Formula, Case, Theory, Remark, Result
(101) surface of α-cristobalite SiO2 with 4.9 Q³ silanols per nm², "reaction O-Ta(NMe2)4* + N2H4 → O-Ta(NMe2)3(NHNH2)* + HNMe2 (co-reactant's ligand exchange; following O-H* + Ta(NMe2)5 → O-Ta(NMe2)4* + HNMe2; the grafted Ta is bonded to one O of the surface), periodic cell with a 1.63 nm² cross section", r2SCAN+rVV10, the saddle covers only a later part of the step; charges from the smooth valence density, Bader charge of the reacting O atom at the transition state -1.52 e; Bader charge of the reacting Ta atom at the transition state 2.68 e
bare α-Al2O3(0001), "reaction SiCl4 → SiCl3* + Cl* (dissociative adsorption), periodic cell with a 1.37 nm² cross section", r2SCAN+rVV10, charges from the smooth valence density, Bader charge of the reacting O atom at the transition state -1.57 e; Bader charge of the reacting Al atom at the transition state 2.46 e; Bader charge of the reacting Si atom at the transition state 2.81 e; Bader charge of the reacting Cl atom at the transition state -0.74 e
bare amorphous HfO2 surface, "etch step *HfF + HF(g) → *HfF-F + H (on 1 O), where F is shared with Hf (HF splitting its H-F bond; once the site has reacted with 1 HF), lateral cell area of 1.19 nm²", r2SCAN+rVV10, one patch of a glass that a learned potential made, Bader charge of the reacting O atom at the transition state -1.35 e; Bader charge of the reacting Hf atom at the transition state 2.74 e; Bader charge of the reacting F atom at the transition state -0.77 e; Bader charge of the reacting H atom at the transition state 0.66 e